{"formula": "rhombohedral SrB2PbS6", "sg": "No. 148", "xc": "PBEsol", "energy of formation [eV per atom]": -0.61}